First-principles data

wurtzite aluminum nitride (P6_3mc, hexagonal), Mg_{Al}–Ga_{Al} pair, charge state -1 by r2SCAN → Bader charge of one Al atom 3.8 Å from the defect center 2.41 e, ⟨q_Bader⟩ over 2 Al atoms at 4.4 Å from the defect centre 2.41 e